First-principles data

I on the Te site in tetragonal Rb3FrTe2 [P-4m2, #115] (1/8 substitution) was studied in DD-PBE0 (remark: doubtful: the k-mesh, or the interpolation on it, may be too coarse), where its computed widest gap near the Fermi level equals 2.088 eV and its net spin moment of the cell equals 1 μB.
tetragonal Ga3RhCa [I4mm, #107] was studied in DFT-PBEsol, where its lowest optical phonon at the zone centre (negative if imaginary) equals 83.50 cm⁻¹.
Within DFT-HSE06, a (1 1 0)-oriented surface of cubic InCuAgMg [F-43m, #216] (d_slab = 6.9 Å) is found to have a computed band gap of 0.0 eV.
As substituting for Ge (next to 2 Ge, 3 Si, 3 Ti and 2 Zr) in ZrTi3Ge3Si5 [P2] (1 in 9) was studied in PET-OMAD-S (machine-learned potential), where its substitution energy equals -0.4 eV.